{"formula": "HgSnAs2", "sg": "I-42d", "xc": "r2SCAN with spin-orbit coupling", "inversion energy by r2SCAN (negative if inverted) [eV]": -1.01}
{"formula": "ScZrPt6", "sg": "P6_3/mmc", "xc": "r²SCAN", "density [g/cm³]": 16.89, "energy above competing phases [meV/atom]": 33, "cohesive energy [eV/atom]": 6.57, "states at Fermi level [per eV per atom]": 0.61}
{"formula": "Li4CuGa3", "sg": "R3m", "case": "spin-orbit: if heavy", "xc": "isotropic Eliashberg theory in r2SCAN", "superconducting temperature by isotropic Eliashberg theory [K]": 0.2}
{"formula": "Hf3TiIn2C2", "sg": "P3m1", "xc": "GGA-PBEsol", "resistivity at 300 K of a square wire 8 nm wide, with spin-orbit coupling [μΩ cm]": 17.7}